Computed values

cyclo[C(CH(CH$_{3}$)$_{2}$)CH$_{2}$CH$_{2}$C(CH$_{3}$)CHCH]* → cyclo[C(CH(CH$_{3}$)$_{2}$)CHCH$_{2}$C(CH$_{3}$)CHCH]* + H* on Ru(10$\bar{1}$5)
functional: rev-vdW-DF2
r(C···H) of the scissile bond in the transition structure: 1.46 Å
magnitude of the TS imaginary frequency with the slab atoms held fixed: 674 cm-1
total net Bader charge of the adsorbed species in the TS geometry: -0.26 e
ΔZPE‡ (forward): -0.12 eV

reaction Mo(EtCp)* + O* → Mo(cyclo[C(CH2CH2)CHCHCHCH])* + OH* on Mo(110)
functional: rev-vdW-DF2
r(C···H) of the scissile bond in the transition structure: 1.46 Å
TS H···O distance (bond formation): 1.19 Å
magnitude of the TS imaginary frequency with the slab atoms held fixed: 1182 cm-1
total net Bader charge of the adsorbed species in the TS geometry: -2.09 e
ΔZPE‡ (forward): -0.13 eV